Simulation summary

- ZrTeS (C2/m), temperature: 600, bands: hse06, doping: 20: Boltzmann transport with scattering in proportion to the density of states (r2SCAN's bands fitted to HSE06's, with spin-orbit coupling) Seebeck coefficient with 10²⁰ electrons per cm³ at 600 K, with scattering in proportion to the density of states -32 μV/K, Seebeck coefficient with 10²⁰ holes per cm³ at 600 K, with scattering in proportion to the density of states 69 μV/K